Relaxed structures from a DFT study of these cases:
- MoO2Cl2 adsorbed on a full inhibitor layer of aniline (bound by aniline → C6H6N* + ½ H2; 3.5 per nm²) on W(110), with half a layer of O in threefold hollows (2×1)
- the reaction MoO2Cl2 → MoO2Cl* + Cl* at a full inhibitor layer of aniline (bound by aniline → C6H6N* + ½ H2; 3.5 per nm²) on W(110), with half a layer of O in threefold hollows (2×1)
- the reaction MoO2Cl2 → MoOCl2* + O* at a full inhibitor layer of aniline (bound by aniline → C6H6N* + ½ H2; 3.5 per nm²) on W(110), with half a layer of O in threefold hollows (2×1)
- the reaction [C6H6N]* + MoO2Cl2 → Cl* + [C6H6N]MoO2Cl at a full inhibitor layer of aniline (bound by aniline → C6H6N* + ½ H2; 3.5 per nm²) on W(110), with half a layer of O in threefold hollows (2×1)
- MoO2Cl2 adsorbed on a full inhibitor layer of aniline (bound by aniline → C6H6N* + ½ H2; 3.5 per nm²), less one molecule per cell, on W(110), with half a layer of O in threefold hollows (2×1)
- the reaction MoO2Cl2 → MoO2Cl* + Cl* at a full inhibitor layer of aniline (bound by aniline → C6H6N* + ½ H2; 3.5 per nm²), less one molecule per cell, on W(110), with half a layer of O in threefold hollows (2×1)

They can include metastable forms and reference structures, such as a clean host or a free molecule. Learned potentials proposed many of the starting structures, and made any amorphous part.

A slab (C36Cl2H36MoN6O14W96), relaxed in r2SCAN+rVV10 with the first 48 atoms held:
191
Lattice="13.7798 0 0 -3.9889 12.308 0 0 0 30" pbc="T T F"
W 4.714 0.513 6
W 11.604 0.513 6
W 0.363 1.538 6
W 7.253 1.538 6
W 2.901 2.564 6
W 9.791 2.564 6
W 5.439 3.59 6
W 12.329 3.59 6
W 1.088 4.615 6
W 7.978 4.615 6
W 3.626 5.641 6
W 10.516 5.641 6
W -0.725 6.667 6
W 6.165 6.667 6
W 1.813 7.692 6
W 8.703 7.692 6
W -2.538 8.718 6
W 4.351 8.718 6
W 0 9.744 6
W 6.89 9.744 6
W 2.538 10.77 6
W 9.428 10.77 6
W -1.813 11.795 6
W 5.077 11.795 6
W 0 0 8.235
W 6.89 0 8.235
W 2.538 1.026 8.235
W 9.428 1.026 8.235
W 5.077 2.051 8.235
W 11.967 2.051 8.235
W 0.725 3.077 8.235
W 7.615 3.077 8.235
W 3.264 4.103 8.235
W 10.154 4.103 8.235
W -1.088 5.128 8.235
W 5.802 5.128 8.235
W 1.45 6.154 8.235
W 8.34 6.154 8.235
W 3.989 7.18 8.235
W 10.879 7.18 8.235
W -0.363 8.205 8.235
W 6.527 8.205 8.235
W 2.176 9.231 8.235
W 9.066 9.231 8.235
W -2.176 10.257 8.235
W 4.714 10.257 8.235
W 0.363 11.282 8.235
W 7.253 11.282 8.235
W 4.715 0.514 10.469
W 11.605 0.514 10.469
W 0.355 1.529 10.489
W 7.245 1.529 10.489
W 2.878 2.565 10.455
W 9.768 2.565 10.455
W 5.427 3.595 10.488
W 12.318 3.595 10.488
W 1.089 4.617 10.468
W 7.979 4.617 10.468
W 3.619 5.632 10.489
W 10.509 5.632 10.489
W -0.748 6.667 10.455
W 6.142 6.668 10.456
W 1.801 7.698 10.488
W 8.691 7.698 10.488
W -2.538 8.72 10.468
W 4.353 8.72 10.469
W -0.008 9.735 10.489
W 6.882 9.735 10.489
W 2.515 10.77 10.456
W 9.405 10.77 10.455
W -1.825 11.801 10.488
W 5.065 11.801 10.488
W 4.959 2.166 12.611
W 11.849 2.167 12.612
W 1.333 6.269 12.611
W 8.223 6.269 12.611
W -2.294 10.372 12.611
W 4.596 10.372 12.612
W 2.564 1.014 12.683
W 9.454 1.015 12.682
W 0.775 3.064 12.748
W 7.665 3.066 12.747
W -1.062 5.117 12.682
W 5.827 5.117 12.682
W 4.039 7.168 12.748
W 10.928 7.168 12.747
W 2.201 9.22 12.682
W 9.091 9.22 12.683
W 0.412 11.271 12.748
W 7.302 11.27 12.748
W 6.8 0.017 12.756
W 13.691 0.016 12.755
W 3.175 4.119 12.755
W 10.066 4.121 12.754
W -0.451 8.221 12.754
W 6.439 8.223 12.756
O 0.971 1.324 13.885
O 7.861 1.325 13.883
O -0.893 3.415 13.859
O 5.996 3.415 13.859
O 4.235 5.427 13.884
O 11.126 5.428 13.885
O 2.369 7.517 13.86
O 9.259 7.517 13.86
O 0.608 9.528 13.883
O 7.499 9.53 13.887
O -1.258 11.619 13.86
O 5.632 11.621 13.86
N 1.907 3.874 14.481
N 8.797 3.879 14.478
N -1.72 7.98 14.481
N 5.171 7.976 14.483
N 1.542 12.081 14.486
N 8.432 12.084 14.48
H 4.932 0.531 14.819
H 11.822 0.54 14.805
H 1.309 4.635 14.81
H 8.198 4.64 14.809
H -2.32 8.742 14.807
H 4.575 8.737 14.815
H 4.378 3.258 15.381
H 11.271 3.288 15.395
H 0.746 7.347 15.383
H 7.641 7.363 15.391
H -2.884 11.447 15.389
H 4.011 11.481 15.392
C 2.251 3.082 15.627
C 9.143 3.086 15.623
C -1.383 7.191 15.63
C 5.512 7.18 15.627
C 1.884 11.278 15.623
C 8.765 11.299 15.633
C 3.578 2.785 15.936
C 10.472 2.801 15.938
C -0.059 6.884 15.94
C 6.839 6.885 15.939
C 3.213 10.985 15.93
C 10.089 10.991 15.947
H 0.2 2.817 16.188
H 7.092 2.787 16.162
H 3.461 6.905 16.176
H 10.344 6.945 16.191
H -0.166 10.993 16.176
H 6.711 11.067 16.195
C 1.229 2.579 16.436
C 8.122 2.559 16.415
C 4.489 6.668 16.427
C 11.371 6.699 16.44
C 0.864 10.75 16.417
C 7.737 10.817 16.445
C 3.875 1.942 17.005
C 10.768 1.945 16.998
C 0.23 6.043 17.013
C 7.132 6.031 17.001
C 3.512 10.111 16.972
C 10.372 10.158 17.028
H 4.908 1.713 17.247
H 11.805 1.728 17.235
H 1.264 5.809 17.246
H 8.168 5.803 17.234
H 4.548 9.893 17.21
H -2.375 9.924 17.266
C 1.532 1.746 17.503
C 8.424 1.71 17.469
C 4.789 5.825 17.488
C 11.666 5.868 17.511
C 1.168 9.881 17.454
C 8.026 9.998 17.526
C 2.492 9.537 17.72
C 2.855 1.407 17.781
C 9.748 1.382 17.754
C -0.795 5.52 17.791
C 6.111 5.485 17.767
C 9.345 9.647 17.81
H 7.618 1.276 18.05
H 0.369 9.452 18.048
H 0.73 1.338 18.108
H 3.986 5.408 18.085
H 10.861 5.468 18.117
H 7.219 9.614 18.139
H 2.726 8.84 18.515
H 3.094 0.745 18.604
H 9.973 0.697 18.563
H 6.34 4.808 18.58
H -0.568 4.855 18.616
H 9.567 8.992 18.644
O 5.726 0.37 19.332
O 4.144 11.493 19.913
Mo 2.607 11.84 20.509
Cl 1.516 9.966 21.166
Cl 6.808 0.85 22.33

A slab (C36Cl2H36MoN6O14W96), relaxed in r2SCAN+rVV10 with the first 48 atoms held:
191
Lattice="13.7798 0 0 -3.9889 12.308 0 0 0 30" pbc="T T F"
W 4.714 0.513 6
W 11.604 0.513 6
W 0.363 1.538 6
W 7.253 1.538 6
W 2.901 2.564 6
W 9.791 2.564 6
W 5.439 3.59 6
W 12.329 3.59 6
W 1.088 4.615 6
W 7.978 4.615 6
W 3.626 5.641 6
W 10.516 5.641 6
W -0.725 6.667 6
W 6.165 6.667 6
W 1.813 7.692 6
W 8.703 7.692 6
W -2.538 8.718 6
W 4.351 8.718 6
W 0 9.744 6
W 6.89 9.744 6
W 2.538 10.77 6
W 9.428 10.77 6
W -1.813 11.795 6
W 5.077 11.795 6
W 0 0 8.235
W 6.89 0 8.235
W 2.538 1.026 8.235
W 9.428 1.026 8.235
W 5.077 2.051 8.235
W 11.967 2.051 8.235
W 0.725 3.077 8.235
W 7.615 3.077 8.235
W 3.264 4.103 8.235
W 10.154 4.103 8.235
W -1.088 5.128 8.235
W 5.802 5.128 8.235
W 1.45 6.154 8.235
W 8.34 6.154 8.235
W 3.989 7.18 8.235
W 10.879 7.18 8.235
W -0.363 8.205 8.235
W 6.527 8.205 8.235
W 2.176 9.231 8.235
W 9.066 9.231 8.235
W -2.176 10.257 8.235
W 4.714 10.257 8.235
W 0.363 11.282 8.235
W 7.253 11.282 8.235
W 4.715 0.514 10.469
W 11.606 0.513 10.468
W 0.356 1.529 10.49
W 7.245 1.529 10.489
W 2.878 2.565 10.456
W 9.768 2.564 10.455
W 5.427 3.595 10.489
W 12.318 3.595 10.488
W 1.089 4.616 10.469
W 7.979 4.616 10.468
W 3.619 5.632 10.49
W 10.509 5.632 10.489
W -0.748 6.667 10.456
W 6.141 6.667 10.456
W 1.801 7.698 10.489
W 8.691 7.698 10.488
W -2.537 8.719 10.469
W 4.352 8.719 10.469
W -0.007 9.735 10.491
W 6.883 9.734 10.49
W 2.515 10.77 10.456
W 9.406 10.769 10.456
W -1.825 11.8 10.488
W 5.065 11.8 10.488
W 4.959 2.167 12.612
W 11.849 2.166 12.61
W 1.333 6.269 12.613
W 8.221 6.269 12.611
W -2.293 10.371 12.612
W 4.596 10.372 12.611
W 2.563 1.014 12.683
W 9.454 1.015 12.682
W 0.775 3.066 12.749
W 7.664 3.065 12.747
W -1.063 5.117 12.682
W 5.826 5.118 12.684
W 4.037 7.167 12.749
W 10.928 7.169 12.749
W 2.2 9.22 12.684
W 9.09 9.219 12.683
W 0.413 11.27 12.749
W 7.303 11.269 12.748
W 6.801 0.018 12.754
W 13.691 0.015 12.756
W 3.174 4.119 12.758
W 10.064 4.117 12.753
W -0.453 8.221 12.76
W 6.438 8.22 12.756
O 0.969 1.323 13.884
O 7.861 1.325 13.885
O -0.895 3.414 13.861
O 5.995 3.414 13.861
O 4.234 5.428 13.889
O 11.121 5.425 13.88
O 2.367 7.517 13.862
O 9.257 7.515 13.861
O 0.607 9.531 13.887
O 7.496 9.528 13.885
O -1.257 11.62 13.86
O 5.634 11.62 13.86
N 1.906 3.873 14.485
N 8.795 3.878 14.482
N -1.722 7.976 14.489
N 5.166 7.985 14.481
N 1.543 12.089 14.478
N 8.434 12.079 14.482
H 4.933 0.541 14.807
H 11.825 0.532 14.81
H 1.31 4.635 14.816
H 8.197 4.641 14.805
H -2.316 8.738 14.824
H 4.57 8.753 14.802
H 11.26 3.224 15.378
H 4.378 3.277 15.398
H 7.627 7.342 15.397
H 0.74 7.366 15.414
H -2.874 11.464 15.383
H 4.027 11.531 15.382
C 2.25 3.079 15.63
C 9.129 3.09 15.632
C -1.39 7.165 15.624
C 5.495 7.205 15.638
C 1.903 11.307 15.627
C 8.778 11.287 15.629
C 3.578 2.796 15.947
C 10.452 2.773 15.94
C -0.064 6.869 15.942
C 3.237 11.046 15.939
C 10.106 10.992 15.938
C 6.817 6.895 15.959
H 10.334 6.872 16.147
H 0.199 2.786 16.172
H 7.076 2.867 16.2
H 3.438 6.982 16.194
H -0.142 10.994 16.184
H 6.728 11.02 16.186
C 1.228 2.558 16.428
C 8.101 2.613 16.448
C 11.361 6.627 16.399
C 0.892 10.783 16.434
C 7.757 10.783 16.436
C 4.462 6.732 16.451
C 3.875 1.947 17.012
C 10.735 1.935 17.017
C 0.222 5.983 16.978
C 7.094 6.071 17.048
C 10.403 10.149 17.008
C 3.551 10.216 17.014
H 4.912 1.728 17.248
H 11.768 1.692 17.249
H 1.255 5.755 17.22
H 4.592 10.016 17.248
H 8.126 5.836 17.291
H -2.344 9.922 17.251
C 11.652 5.745 17.428
C 1.532 1.721 17.491
C 8.391 1.787 17.524
C 4.746 5.919 17.538
C 1.212 9.964 17.507
C 8.059 9.951 17.504
C -0.808 5.401 17.709
C 2.855 1.394 17.776
C 9.708 1.428 17.802
C 6.063 5.569 17.831
C 9.382 9.615 17.783
C 2.542 9.661 17.791
H 10.844 5.303 18
H 0.73 1.297 18.085
H 7.584 1.398 18.134
H 3.936 5.538 18.149
H 0.416 9.539 18.106
H 7.257 9.542 18.108
H -0.583 4.688 18.494
H 3.088 0.722 18.594
H 9.93 0.767 18.632
H 2.788 9.006 18.618
H 9.621 8.952 18.607
H 6.281 4.92 18.671
O -1.481 8.489 19.225
Cl 1.22 6.998 20.298
Mo -0.934 7.641 20.575
Cl 11.492 5.888 21.032
O -0.991 8.688 21.886

A slab (C36Cl2H36MoN6O14W96), relaxed in r2SCAN+rVV10 with the first 48 atoms held:
191
Lattice="13.7798 0 0 -3.9889 12.308 0 0 0 30" pbc="T T F"
W 4.714 0.513 6
W 11.604 0.513 6
W 0.363 1.538 6
W 7.253 1.538 6
W 2.901 2.564 6
W 9.791 2.564 6
W 5.439 3.59 6
W 12.329 3.59 6
W 1.088 4.615 6
W 7.978 4.615 6
W 3.626 5.641 6
W 10.516 5.641 6
W -0.725 6.667 6
W 6.165 6.667 6
W 1.813 7.692 6
W 8.703 7.692 6
W -2.538 8.718 6
W 4.351 8.718 6
W 0 9.744 6
W 6.89 9.744 6
W 2.538 10.77 6
W 9.428 10.77 6
W -1.813 11.795 6
W 5.077 11.795 6
W 0 0 8.235
W 6.89 0 8.235
W 2.538 1.026 8.235
W 9.428 1.026 8.235
W 5.077 2.051 8.235
W 11.967 2.051 8.235
W 0.725 3.077 8.235
W 7.615 3.077 8.235
W 3.264 4.103 8.235
W 10.154 4.103 8.235
W -1.088 5.128 8.235
W 5.802 5.128 8.235
W 1.45 6.154 8.235
W 8.34 6.154 8.235
W 3.989 7.18 8.235
W 10.879 7.18 8.235
W -0.363 8.205 8.235
W 6.527 8.205 8.235
W 2.176 9.231 8.235
W 9.066 9.231 8.235
W -2.176 10.257 8.235
W 4.714 10.257 8.235
W 0.363 11.282 8.235
W 7.253 11.282 8.235
W 2.874 2.57 10.441
W 6.149 6.674 10.45
W 2.508 10.764 10.44
W 4.716 0.518 10.453
W 11.609 0.523 10.466
W 0.335 1.54 10.508
W 7.242 1.529 10.478
W 9.781 2.564 10.465
W 5.43 3.6 10.48
W 12.316 3.608 10.497
W 1.076 4.618 10.463
W 7.986 4.619 10.483
W 3.615 5.633 10.484
W 10.509 5.643 10.508
W -0.76 6.681 10.459
W 1.795 7.696 10.489
W 8.701 7.691 10.497
W -2.545 8.716 10.494
W 4.351 8.719 10.475
W -0.016 9.739 10.48
W 6.897 9.733 10.496
W 9.426 10.77 10.477
W -1.829 11.805 10.489
W 5.057 11.803 10.469
W 2.55 1.02 12.641
W 4.948 2.181 12.604
W 1.325 6.26 12.616
W 8.2 6.285 12.598
W -2.229 10.351 12.64
W 4.542 10.371 12.596
W 7.221 11.208 12.63
W 6.804 0.019 12.722
W 9.418 1.001 12.651
W 11.841 2.088 12.748
W 7.642 3.062 12.737
W 3.17 4.14 12.708
W -1.095 5.102 12.666
W 5.827 5.128 12.672
W 4.022 7.166 12.739
W 2.185 9.223 12.678
W 0.407 11.277 12.717
W 13.625 0.053 12.795
W 0.755 3.058 12.753
W 10.057 4.066 12.764
W -0.448 8.208 12.765
W 6.46 8.193 12.787
W 9.066 9.236 12.756
W 10.932 7.194 12.85
O 5.658 11.606 13.837
O -1.195 11.674 13.85
O 1.009 1.349 13.888
O 7.854 1.316 13.871
O 5.962 3.413 13.851
O -0.885 3.496 13.885
O 4.23 5.424 13.869
O 11.075 5.396 13.875
O 2.345 7.513 13.855
O 0.611 9.561 13.891
O 7.438 9.602 13.899
O 9.304 7.47 14.229
N 1.849 4.048 14.409
N 1.501 12.221 14.396
N 12.263 0.781 14.466
N 8.751 3.843 14.462
N 5.104 8.021 14.47
H 11.402 0.247 14.569
H 4.851 0.692 14.59
H 1.223 4.831 14.635
N -1.55 7.829 14.565
H 4.595 8.891 14.64
H 8.216 4.677 14.709
Cl 10.143 10.562 14.658
H -1.894 8.706 14.95
H 2.938 1.659 15.277
H 6.41 5.725 15.287
H 3.952 11.906 15.528
H 11.055 3.071 15.645
C 2.491 3.734 15.648
H 0.02 2.682 15.744
C 8.91 3.126 15.696
H 11.84 5.321 15.699
C -0.884 7.2 15.698
C 1.816 11.693 15.694
C 12.732 0.822 15.821
C 5.236 7.464 15.772
C 3.048 2.492 15.957
H 6.788 3.059 16.021
H 0.323 8.942 16.017
C 5.943 6.302 16.078
C 10.163 2.82 16.209
C -1.225 5.943 16.208
Mo 9.284 7.722 16.166
H 7.723 11.277 16.245
H -0.26 11.426 16.166
C 3.126 11.611 16.161
C -0.255 1.836 16.351
C 7.763 2.84 16.442
H 2.129 5.729 16.355
C 0.033 7.979 16.411
C 0.756 11.367 16.544
C 2.543 4.756 16.599
O 7.911 8.594 16.583
H 4.023 9.037 16.578
C 8.351 12.067 16.647
C 4.613 8.158 16.813
O 10.587 8.601 16.777
C 3.663 2.295 17.189
Cl 9.308 5.806 17.341
H 4.084 1.324 17.419
C -0.706 5.514 17.425
C 6.056 5.882 17.396
C 10.271 2.258 17.48
C 3.365 11.226 17.477
H 6.597 4.97 17.613
C 0.543 7.543 17.625
C 0.162 1.766 17.676
C 7.878 2.278 17.703
H -1.015 4.547 17.807
C 3.116 4.536 17.839
H 4.387 11.192 17.836
H 11.252 2.049 17.886
C 1.004 10.983 17.853
C 8.779 11.999 17.964
H 0.787 2.56 18.068
C 3.697 3.309 18.136
C 4.765 7.76 18.129
C 9.134 1.992 18.23
C 0.162 6.314 18.151
H 1.238 8.18 18.16
H 6.98 2.054 18.269
C 2.312 10.914 18.327
C 5.504 6.623 18.432
C -0.199 0.694 18.484
H 0.172 10.731 18.501
H 3.126 5.34 18.563
H 8.479 11.155 18.574
H 4.299 8.343 18.917
H 4.163 3.141 19.1
H 0.55 5.978 19.105
H 9.227 1.561 19.22
H 2.505 10.628 19.354
H 0.144 0.643 19.51
H 5.628 6.3 19.459

A slab (C36Cl2H36MoN6O14W96), relaxed in r2SCAN+rVV10 with the first 48 atoms held:
191
Lattice="13.7798 0 0 -3.9889 12.308 0 0 0 30" pbc="T T F"
W 4.714 0.513 6
W 11.604 0.513 6
W 0.363 1.538 6
W 7.253 1.538 6
W 2.901 2.564 6
W 9.791 2.564 6
W 5.439 3.59 6
W 12.329 3.59 6
W 1.088 4.615 6
W 7.978 4.615 6
W 3.626 5.641 6
W 10.516 5.641 6
W -0.725 6.667 6
W 6.165 6.667 6
W 1.813 7.692 6
W 8.703 7.692 6
W -2.538 8.718 6
W 4.351 8.718 6
W 0 9.744 6
W 6.89 9.744 6
W 2.538 10.77 6
W 9.428 10.77 6
W -1.813 11.795 6
W 5.077 11.795 6
W 0 0 8.235
W 6.89 0 8.235
W 2.538 1.026 8.235
W 9.428 1.026 8.235
W 5.077 2.051 8.235
W 11.967 2.051 8.235
W 0.725 3.077 8.235
W 7.615 3.077 8.235
W 3.264 4.103 8.235
W 10.154 4.103 8.235
W -1.088 5.128 8.235
W 5.802 5.128 8.235
W 1.45 6.154 8.235
W 8.34 6.154 8.235
W 3.989 7.18 8.235
W 10.879 7.18 8.235
W -0.363 8.205 8.235
W 6.527 8.205 8.235
W 2.176 9.231 8.235
W 9.066 9.231 8.235
W -2.176 10.257 8.235
W 4.714 10.257 8.235
W 0.363 11.282 8.235
W 7.253 11.282 8.235
W 2.875 2.565 10.439
W 2.508 10.765 10.445
W 4.717 0.514 10.457
W 11.605 0.526 10.472
W 0.338 1.544 10.496
W 7.241 1.531 10.488
W 9.78 2.566 10.478
W 5.433 3.6 10.479
W 12.312 3.607 10.498
W 1.077 4.619 10.465
W 7.983 4.614 10.477
W 3.615 5.632 10.483
W 10.505 5.635 10.505
W -0.76 6.678 10.455
W 6.15 6.673 10.459
W 1.795 7.695 10.485
W 8.692 7.683 10.491
W -2.545 8.712 10.48
W 4.35 8.722 10.469
W -0.012 9.731 10.477
W 6.894 9.734 10.499
W 9.422 10.775 10.469
W -1.832 11.8 10.499
W 5.054 11.807 10.476
W 4.954 2.178 12.596
W 1.319 6.267 12.612
W 8.213 6.28 12.627
W -2.241 10.342 12.641
W 4.554 10.36 12.596
W 7.182 11.231 12.622
W 6.793 0.009 12.746
W 2.565 1.017 12.65
W 9.412 1.006 12.672
W 0.753 3.041 12.744
W 3.169 4.13 12.71
W -1.09 5.112 12.67
W 5.822 5.127 12.678
W 4.017 7.178 12.734
W 2.187 9.225 12.678
W 9.101 9.239 12.724
W 0.394 11.273 12.73
W 13.626 0.075 12.811
W 11.855 2.084 12.76
W 7.652 3.084 12.763
W 10.06 4.076 12.795
W 10.906 7.177 12.808
W -0.45 8.216 12.751
W 6.434 8.182 12.789
O 4.203 5.429 13.849
O 2.347 7.515 13.848
O 5.646 11.608 13.85
O 7.822 1.326 13.875
O 1.046 1.364 13.885
O 5.96 3.42 13.854
O -0.871 3.505 13.871
O 11.11 5.415 13.893
O 0.612 9.546 13.887
O 10.003 10.71 13.938
O -1.251 11.641 13.858
O 9.204 7.479 14.034
O 7.513 9.602 13.959
N 1.853 4.02 14.405
N 1.489 12.156 14.418
N 12.422 0.851 14.485
N 8.763 3.871 14.525
N -1.667 7.952 14.474
N 5.106 7.992 14.499
H 4.904 0.664 14.637
H 1.208 4.787 14.622
H 4.677 8.904 14.669
H 11.659 0.231 14.765
H 8.315 4.759 14.753
H -2.138 8.79 14.827
H 3.569 1.985 15.009
H 10.084 1.553 15.174
H 6.078 5.54 15.374
Mo 8.878 9.026 15.534
C 2.335 3.597 15.681
C -1.231 7.303 15.702
H 0.708 8.237 15.71
C 1.763 11.572 15.709
H 3.874 11.985 15.681
C 13.011 1.235 15.771
C 8.875 3.211 15.786
C 5.022 7.373 15.785
H -3.447 11.844 15.846
C 3.244 2.558 15.871
C 9.545 2.01 15.992
H 11.873 3.047 15.984
H 10.676 6.298 16.015
H -0.308 11.103 16.03
C 5.518 6.111 16.103
O 10.389 9.357 16.156
C 0.01 7.618 16.255
C 3.043 11.593 16.254
C 0.15 0.386 16.385
C 11.645 6.53 16.43
C 12.551 2.353 16.458
H 3.945 9.071 16.532
C 0.685 11.11 16.468
H 7.73 4.747 16.745
H 1.169 5.101 16.669
Cl 7.5 10.46 16.742
C 1.892 4.303 16.799
C 4.346 8.092 16.772
C 8.241 3.805 16.881
Cl 8.247 7.276 16.852
C 3.724 2.254 17.137
C 9.579 1.417 17.245
H 4.435 1.445 17.258
H 10.133 0.493 17.372
C 5.317 5.582 17.368
C 0.324 7.185 17.54
H 5.676 4.584 17.583
C 3.237 11.166 17.565
C 0.555 0.617 17.689
C -1.81 6.097 17.707
C -0.831 2.57 17.772
C 0.89 10.679 17.769
H 1.29 7.446 17.959
H 4.234 11.194 17.987
C 8.279 3.218 18.137
C 2.364 3.996 18.062
C 4.19 7.582 18.05
C 3.289 2.975 18.241
H -2.726 12.247 18.151
C 8.945 2.012 18.326
H 12.569 3.437 18.298
H 11.241 5.52 18.265
C -0.584 6.431 18.272
H 0.049 10.315 18.348
C 2.166 10.713 18.325
C 0.045 1.697 18.399
C 4.672 6.316 18.354
H 3.687 8.18 18.802
H 2 4.564 18.911
H 7.787 3.713 18.966
H 3.664 2.737 19.229
H 8.981 1.55 19.305
H 4.54 5.898 19.345
H -0.34 6.106 19.277
H 2.322 10.392 19.348
H 0.35 1.871 19.424

A slab (C36Cl2H36MoN6O14W96), relaxed in r2SCAN+rVV10 with the first 48 atoms held:
191
Lattice="13.7798 0 0 -3.9889 12.308 0 0 0 30" pbc="T T F"
W 4.714 0.513 6
W 11.604 0.513 6
W 0.363 1.538 6
W 7.253 1.538 6
W 2.901 2.564 6
W 9.791 2.564 6
W 5.439 3.59 6
W 12.329 3.59 6
W 1.088 4.615 6
W 7.978 4.615 6
W 3.626 5.641 6
W 10.516 5.641 6
W -0.725 6.667 6
W 6.165 6.667 6
W 1.813 7.692 6
W 8.703 7.692 6
W -2.538 8.718 6
W 4.351 8.718 6
W 0 9.744 6
W 6.89 9.744 6
W 2.538 10.77 6
W 9.428 10.77 6
W -1.813 11.795 6
W 5.077 11.795 6
W 0 0 8.235
W 6.89 0 8.235
W 2.538 1.026 8.235
W 9.428 1.026 8.235
W 5.077 2.051 8.235
W 11.967 2.051 8.235
W 0.725 3.077 8.235
W 7.615 3.077 8.235
W 3.264 4.103 8.235
W 10.154 4.103 8.235
W -1.088 5.128 8.235
W 5.802 5.128 8.235
W 1.45 6.154 8.235
W 8.34 6.154 8.235
W 3.989 7.18 8.235
W 10.879 7.18 8.235
W -0.363 8.205 8.235
W 6.527 8.205 8.235
W 2.176 9.231 8.235
W 9.066 9.231 8.235
W -2.176 10.257 8.235
W 4.714 10.257 8.235
W 0.363 11.282 8.235
W 7.253 11.282 8.235
W 9.768 2.564 10.447
W 4.706 0.525 10.472
W 11.606 0.512 10.463
W 0.352 1.528 10.486
W 7.231 1.534 10.501
W 2.884 2.565 10.467
W 5.427 3.598 10.5
W 12.32 3.598 10.482
W 1.088 4.619 10.467
W 7.973 4.613 10.476
W 3.618 5.63 10.495
W 10.506 5.633 10.489
W -0.745 6.675 10.452
W 6.138 6.669 10.455
W 1.804 7.702 10.49
W 8.688 7.694 10.488
W -2.541 8.721 10.465
W 4.351 8.719 10.477
W -0.004 9.742 10.497
W 6.878 9.731 10.49
W 2.518 10.77 10.451
W 9.397 10.768 10.451
W -1.832 11.806 10.482
W 5.066 11.796 10.489
W 11.85 2.177 12.607
W 1.327 6.286 12.601
W 8.216 6.278 12.621
W -2.323 10.37 12.601
W 4.591 10.378 12.633
W 6.823 0.022 12.686
W 2.52 1.015 12.68
W 9.466 1.014 12.653
W 4.928 2.133 12.694
W 0.751 3.068 12.734
W 10.073 4.137 12.725
W -1.07 5.135 12.676
W 5.822 5.101 12.681
W 10.926 7.174 12.743
W 2.196 9.236 12.695
W 9.073 9.222 12.678
W 0.364 11.251 12.708
W 13.682 0.012 12.753
W 7.674 3.058 12.776
W 3.174 4.097 12.761
W 4.031 7.159 12.762
W -0.448 8.233 12.763
W 6.438 8.214 12.757
W 7.291 11.276 12.753
O -1.288 11.597 13.837
O 0.952 1.339 13.89
O 7.901 1.3 13.875
O -0.922 3.43 13.851
O 6.01 3.448 13.878
O 4.228 5.409 13.882
O 11.125 5.452 13.883
O 2.352 7.519 13.868
O 9.256 7.519 13.861
O 7.495 9.541 13.89
O 0.61 9.58 13.91
O 5.616 11.617 13.879
N 1.84 3.939 14.449
N 8.808 3.945 14.465
N 5.166 7.973 14.472
N -1.761 8.081 14.464
N 8.409 12.119 14.454
Cl 5.351 0.407 14.652
H 11.861 0.637 14.733
H 1.23 4.726 14.676
H -2.373 8.877 14.659
H 8.242 4.739 14.773
H 4.587 8.752 14.801
H 9.725 1.45 15.22
H 0.344 6.534 15.182
H 4.167 3.065 15.521
H 2.736 10.455 15.526
C 9.601 3.57 15.593
H 7.61 8.04 15.601
H -2.941 11.979 15.627
C 2.032 3.232 15.682
C 5.599 7.282 15.668
C -1.448 7.553 15.746
C 8.751 11.464 15.694
C 10.047 2.268 15.847
H 3.67 6.421 16.031
C -0.327 6.768 16.001
H 8.299 0.028 16.075
C 3.287 2.802 16.096
H -0.07 3.303 16.145
C 6.9 7.435 16.148
H 6.722 10.863 16.054
C 10.051 11.499 16.193
H 9.624 5.596 16.294
H 1.863 8.278 16.259
C 4.677 6.539 16.408
C 0.909 2.972 16.477
C 9.956 4.582 16.488
C 2.966 10.083 16.519
C 7.729 10.891 16.455
H 10.619 8.504 16.63
C -2.276 7.904 16.818
Cl 6.723 3.095 16.914
C 2.459 8.865 16.946
C 10.854 2.001 16.951
H 11.165 0.981 17.147
N 4.083 12.187 17.058
C 3.411 2.073 17.277
C -0.025 6.359 17.293
C 7.264 6.864 17.364
C 3.697 10.883 17.403
H 0.854 5.746 17.464
C -3.461 10.979 17.456
H 4.387 1.732 17.598
C 10.73 4.301 17.601
C 5.052 5.966 17.613
C 1.048 2.262 17.657
H 8.271 7.014 17.74
C 8.004 10.375 17.712
C 11.2 3.015 17.83
H -2.449 11.022 17.84
C 2.298 1.799 18.058
C 6.343 6.133 18.102
C -1.948 7.533 18.112
Mo 7.53 1.4 18.162
H 4.33 5.381 18.172
C 2.692 8.422 18.244
C 9.3 10.421 18.219
H 0.17 2.046 18.255
H 10.971 5.098 18.29
H 7.201 9.932 18.291
C -0.817 6.759 18.36
H 2.284 7.476 18.575
H 11.786 2.798 18.714
C 3.968 10.414 18.691
H 11.194 7.846 18.931
H 2.406 1.232 18.975
H 6.633 5.682 19.043
O 6.284 0.832 19.139
C 3.461 9.191 19.107
O 8.763 1.917 19.205
H 9.512 10.028 19.207
H -0.562 6.468 19.371
H 4.563 11.026 19.362
H 3.668 8.841 20.111
